Calculated properties

Within DFT (LDA), a film, in (100) orientation, of InScSr (approximately 7 Å thick, indexed in the ordered unit cell, with Al on the outermost In sites) is found to have a work function of 3.35 eV.
A (10-10)-oriented surface of InAu3Sc2 (P-3m1, trigonal) (d_slab = 12.3 Å) was studied in DFT-PBEsol, where its work function equals 4.07 eV.
A (0 0 1)-oriented surface of ZnSe (zinc selenide) (Pmmn, orthorhombic) (d_slab = 8.0 Å) was studied in DFT-r2SCAN, where its work function equals 5.20 eV. When ZnSe (F-43m) is measured, the work function is 4.84 eV.
The (11-20) surface of FeCo4Ni3 (R3m) (3.7 Å film) was studied in GAM, where its work function equals 4.23 eV.
Within mTASK, a (1 0 0)-oriented surface of AgAuZr2 (I4/mmm, tetragonal) (d_slab = 4.2 Å) is found to have a work function of 2.80 eV.
Within DFT-HSE06, a film, in (100) orientation, of GaAuMg6 (film thickness ca. 7 Å, Miller indices {110} in the underlying tetragonal lattice, Li substitution at the outermost Mg positions) is found to have a work function of 3.29 eV.
Within AM05, a (10-10)-oriented surface of CoMn (P-3m1, trigonal) (d_slab = 4.2 Å) (remark: doubtful) is found to have a work function of 4.46 eV.
The (100) surface of VRuAg2 (P4/nmm) (8.8 Å film) was studied in r2SCAN+SOC, where its work function equals 4.19 eV.
Within r2SCAN+SOC, a (1 0 0)-oriented surface of Sc2Ca2Sb2P (I4/mmm, tetragonal) (d_slab = 12.1 Å) is found to have a work function of 3.25 eV.
A film, in (100) orientation, of Pd8MnV2 (approximately 13 Å thick, indexed in the ordered unit cell, with Ni on the outermost Pd sites) was studied in DFT-PBEsol (remark: doubtful), where its work function equals 4.03 eV.
Within r2SCAN+D3(BJ)-ATM, neutral vanadium on the Zr site in a sheet of VZr2Se6 (36 atoms/cell) is found to have a work function of 5.96 eV.
Within DFT-PBEsol, a (1 1 0)-oriented surface of Cu4Ag (P4/mmm, tetragonal) (d_slab = 7.6 Å) is found to have a work function of 4.63 eV.
Within DFT (LDA), a (1 1 0)-oriented surface of Zn2Pt3 (P4/mmm, tetragonal) (d_slab = 4.0 Å) is found to have a work function of 5.34 eV.
A (1 1 0)-oriented surface of Hg2Ba (Imma, orthorhombic) (d_slab = 4.3 Å) was studied in WC, where its work function equals 1.10 eV.
A (1 1 0)-oriented surface of Cu2O3 (copper(III) oxide) (Fdd2, orthorhombic) (d_slab = 7.5 Å) was studied in DFT-r2SCAN, where its work function equals 5.53 eV.
Within DFT-PBEsol, a (1 0 0)-oriented surface of IrYSi3 (I4mm, tetragonal) (d_slab = 4.2 Å) is found to have a work function of 4.48 eV.
The (010) surface of KSr2RuO5 (Immm) (6.1 Å film) was studied in DFT-PBEsol (remark: not the ground state), where its work function equals 3.78 eV.
Within HSE12, a (001) film of CaPd2Sn (about 11 Å thick (on the ordered crystal's own axes)) is found to have a work function of 2.94 eV.
Within r2SCAN+SOC, a (1 1 0)-oriented surface of Ir2HfSc (P4/mmm, tetragonal) (d_slab = 6.6 Å) is found to have a work function of 4.36 eV.
Within DFT-PBEsol, a (0 1 0)-oriented surface of RhMgSi2 (Cmcm, orthorhombic) (d_slab = 17.9 Å) is found to have a work function of 3.65 eV.
A (1 1 0)-oriented surface of Pt3Co (P4/mmm, tetragonal) (d_slab = 5.8 Å) was studied in DFT-r2SCAN, where its work function equals 5.34 eV.
A (11-20)-oriented surface of PtRh2Ir (R-3m, rhombohedral) (d_slab = 6.8 Å) was studied in HSE12s, where its work function equals 4.80 eV.
Within optB88-vdW, a (1 0 0)-oriented surface of ZnIrLa (Pnma, orthorhombic) (d_slab = 10.6 Å) is found to have a work function of 4.32 eV.
Within DFT-PBEsol, the (110) surface of CrMn2C (Cmcm) (5.1 Å film) (remark: doubtful) is found to have a work function of 4.24 eV.